First-principles data

We ran PBEsol on Ni2MoWGe4Si4 (C222, orthorhombic) and found that its density of states within about 0.4 eV of the Fermi level is 0.692 states/eV per atom.
When LuScHf2Ge8 (Cm) is calculated with PBEsol, the density of states within about 0.4 eV of the Fermi level is 0.292 states/eV per atom, the shear modulus (Hill average) is 73.02 GPa, the Young's modulus (Hill average) is 177.1 GPa, the highest zone-centre vibration of the computed cell is 264.3 cm⁻¹, the energy of mixing from ScHfGe4 and LuHfGe4 in the Amm2 structure is 2.710 meV/atom and the Poisson's ratio (Hill average) is 0.213.
When Re4S4Te3Se (R3m, rhombohedral) (-0.5% isotropic strain within the (0001) plane) is calculated with PBEsol, the density of states within about 0.4 eV of the Fermi level is 0.192 states/eV per atom, the energy relative to the unstrained cell is 0.584 meV/atom and the mean in-plane stress, positive in tension is -0.929 GPa.
We ran rMGGAC on HfN (hafnium nitride) (P6_3/mmc, hexagonal) and found that its density of states within about 0.4 eV of the Fermi level is 0.236 states/eV per atom.